Simulation summary

Q: What does r2SCAN with HSE06 band edges give for Nd on Ag's site in Ag6Mo10O33 (space group P-1) (site 2i at 0.16 0.48 0.21) (remark: further charges may be stable)?
A: The unpaired electrons outside 4f shells (charge +2) is 0.00 and the unpaired electrons outside 4f shells (charge +1) is 1.